DFT results

Q: What does LC-ωPBE-D3(BJ)/SMD//B3LYP-D4 give for the aqueous-phase hydrolysis of the Si-C linkage by H3O⁺ in the SiF3-CH3 cluster representing a low-κ organosilicate dielectric (1 further explicit water, etchant at 1 mol/L, associative path) (remark: this method missed its lab check; a structure keeps a stray imaginary mode; with so few waters the separated reactants lie too high, so the etchant seems too reactive)?
A: The ΔG of the product complex vs. separated reactants (25 °C) is -1.5 kJ/mol.